{"formula": "La₄In₅Se₁₃", "sg": "Pbam", "case": "in the La₄In₅S₁₃ lattice", "xc": "GGA-PBEsol", "Debye temperature from elastic constants [K]": 202.9}
{"formula": "TaVB4", "sg": "Pmma", "xc": "r²SCAN", "Debye temperature from elastic constants [K]": 812.3}
{"formula": "Ca₃PClBr₂", "sg": "P4/mmm", "xc": "GGA-PBEsol", "Debye temperature from elastic constants [K]": 325.7}
{"formula": "K₂GaH₅", "sg": "P4/mmm", "xc": "r²SCAN", "Debye temperature from elastic constants [K]": 361.6}